{"formula": "non-crystalline Ga₂O₃", "case": "Ga atom (bonded to 4 O at 1.83 to 1.90 Å), defect-free, quenched sample 5", "xc": "r²SCAN", "remark": "such values missed their lab check; a learned potential made the glass", "NQCC C_Q for Ga-71 [MHz]": 8.2, "quadrupolar asymmetry": 0.38}
{"formula": "gallium zinc oxide (amorphous, 1 Ga per 1 Zn)", "case": "Ga atom (bonded to 5 O; 3.26 Å from the defect) at interstitial H (charge -1; as H on metal; nearest metals Zn at 1.7 Å, Zn at 1.7 Å, Zn at 3.2 Å, Ga at 3.3 Å and Ga at 3.3 Å)", "xc": "HSE06 on r2SCAN geometries", "remark": "such values missed their lab check; a learned potential made the glass; usually not the lowest form at this charge", "NQCC C_Q for Ga-71 [MHz]": -14.0}
{"formula": "gallium zinc oxide (amorphous, 1 Ga per 2 Zn)", "case": "Ga atom (neighbours O at 1.76, 1.77 and 1.79 Å; nearest metal Zn at 2.84 Å; 2.59 Å from the defect) at an O vacancy (charge +2; the missing O was bonded to 1 Ga and 2 Zn; nearest metals Zn at 1.7 Å, Ga at 2.6 Å, Zn at 3.1 Å, Zn at 3.2 Å and Ga at 3.3 Å)", "xc": "HSE06 on r2SCAN geometries", "remark": "such values missed their lab check; a learned potential made the glass", "NQCC C_Q for Ga-71 [MHz]": 66.5, "quadrupolar asymmetry": 0.20}
{"formula": "amorphous In-Ga-Zn oxide (In:Ga:Zn = 1:2:1)", "case": "Ga atom (bonded to 4 O; 3.24 Å from the defect) at an O vacancy holding two H (charge 0; as two H on metals; the missing O was bonded to 1 In, 1 Ga and 1 Zn; nearest metals Zn at 1.8 Å, Ga at 2.1 Å, In at 2.6 Å, Ga at 3.1 Å and Ga at 3.2 Å)", "xc": "HSE06 on r2SCAN geometries", "remark": "such values missed their lab check; a learned potential made the glass", "NQCC C_Q for Ga-71 [MHz]": -8.9}
{"formula": "indium gallium oxide (amorphous, 1 In per 5 Ga)", "case": "Ga atom (bonded to 4 O; 3.78 Å from the defect) at an O vacancy (charge 0; the missing O was bonded to 1 In and 2 Ga; nearest metals Ga at 1.5 Å, In at 1.8 Å, Ga at 2.3 Å, Ga at 3.2 Å and Ga at 3.4 Å)", "xc": "r²SCAN", "remark": "such values missed their lab check; a learned potential made the glass", "NQCC C_Q for Ga-71 [MHz]": -21.2, "quadrupolar asymmetry": 0.66}
{"formula": "amorphous In-Ga-Zn oxide (In:Ga:Zn = 1:4:1)", "case": "Ga atom (bonded to 4 O; to 5 O without the defect; 2.58 Å from the defect) at an O vacancy (charge 0; the missing O was bonded to 3 Ga; nearest metals Ga at 1.5 Å, Ga at 1.6 Å, Ga at 2.6 Å, Ga at 3.5 Å and Zn at 3.5 Å)", "xc": "LAK on r2SCAN geometries", "remark": "such values missed their lab check; a learned potential made the glass", "NQCC C_Q for Ga-71 [MHz]": 39.3}
{"formula": "indium gallium oxide (amorphous, 1 In per 2 Ga)", "case": "Ga atom (bonded to 4 O; to 5 O without the defect; 2.45 Å from the defect) at an O vacancy (charge 0; the missing O was bonded to 3 Ga; nearest metals Ga at 1.5 Å, Ga at 1.5 Å, Ga at 2.4 Å, Ga at 3.0 Å and Ga at 3.0 Å)", "xc": "LAK on r2SCAN geometries", "remark": "such values missed their lab check; a learned potential made the glass", "NQCC C_Q for Ga-71 [MHz]": 23.6}
{"formula": "gallium zinc oxide (amorphous, 2 Ga per 1 Zn)", "case": "Ga atom (bonded to 4 O; 4.00 Å from the defect) at interstitial H (charge -1; as H on metal; nearest metals Zn at 1.6 Å, Ga at 1.9 Å, Ga at 2.9 Å, Ga at 2.9 Å and Ga at 3.0 Å)", "xc": "LAK on r2SCAN geometries", "remark": "such values missed their lab check; a learned potential made the glass; usually not the lowest form at this charge", "NQCC C_Q for Ga-71 [MHz]": 20.6}